Computed values

PBEsol gives rock-salt CaO with 4 Zn for Ca in 16 formula units (one quasi-random cell, stress-free) (remark: not checked against measurements) an energy with respect to 0.75 rock-salt CaO + 0.25 wurtzite ZnO of 136.1 meV per formula unit.